formula & symmetry & method & intrinsic coercive field [MV/cm] \\
\hline
LiNbO3-type ZnTiO3 & R3c & a switching path (energies and Berry phases in r2SCAN+U) & 7.6 \\
triclinic Cu$_3$Cd$_6$In$_3$Sn$_2$S$_{14}$ & No. 1 & a switching path (energies and Berry phases in r2SCAN+rVV10) & 54.9 \\
orthorhombic RbBiF$_4$ & No. 40 & a switching path (energies and Berry phases in r2SCAN) & 14.8 \\
LiAl2NbN4 & Pmn21 & a switching path (energies and Berry phases in r2SCAN) & 18.8 \\
orthorhombic ordered Cd$_{0.5}$Zn$_{0.5}$O & No. 31 & a switching path (energies and Berry phases in r2SCAN) & 9.5 \\
monoclinic Tl$_2$In$_4$GeSe$_8$ & No. 4 & a switching path (energies and Berry phases in r2SCAN) & 13.8 \\
MoO$_3$-II & - & a symmetry test for polarity (on r2SCAN+U's structure) & 0 \\
monoclinic BiFeO$_3$ & No. 9 & a switching path (energies and Berry phases in r2SCAN+U) & 26.8 \\
orthorhombic KSr$_2$BiTi$_4$O$_{12}$ & No. 25 & a switching path (energies and Berry phases in r2SCAN) & 10.5 \\
triclinic Bi$_8$Fe$_5$Cr$_3$O$_{24}$ & No. 1 & a switching path (energies and Berry phases in r2SCAN+U) & 2.9 \\
Li2RbI2Br & Pnma & a symmetry test for polarity (on r2SCAN+rVV10's structure) & 0 \\
orthorhombic MnF$_2$ & No. 29 & a switching path (energies and Berry phases in r2SCAN+U) & 7.6 \\
triclinic ordered Bi$_6$W$_{0.5}$Mo$_{1.5}$TeO$_{18}$ & No. 1 & a switching path (energies and Berry phases in r2SCAN) & 4.2 \\
monoclinic Bi$_2$Ge$_4$Se$_7$ & No. 8 & a switching path (energies and Berry phases in r2SCAN+D4) & 7.8 \\
orthorhombic Li$_2$MnF$_4$ & No. 59 & a symmetry test for polarity (on r2SCAN+U's structure) & 0 \\
trigonal La$_2$BiFe$_3$O$_9$ & No. 158 & a switching path (energies and Berry phases in r2SCAN+U) & 4.0 \\
CIPS (CuInP2S6) & Cc & a switching path (energies and Berry phases in r2SCAN+rVV10) & 120.0 \\
monoclinic V$_2$Mo$_3$O$_{14}$ & No. 5 & a switching path (energies and Berry phases in r2SCAN+U) & 8.4 \\
tetragonal CaMg$_{30}$TiO$_{32}$ & No. 123 & a symmetry test for polarity (on r2SCAN+U's structure) & 0 \\
monoclinic Nb$_3$SI$_7$ & No. 12 & a symmetry test for polarity (on r2SCAN+D4's structure) & 0 \\
rhombohedral Rb$_6$SnI$_8$ & No. 148 & a symmetry test for polarity (on r2SCAN+rVV10's structure) & 0 \\
rhombohedral LiMnF$_3$ & No. 161 & a switching path (energies and Berry phases in r2SCAN+U) & 13.8 \\
triclinic K$_4$CuIn$_5$Se$_{10}$ & No. 2 & a symmetry test for polarity (on r2SCAN+rVV10's structure) & 0 \\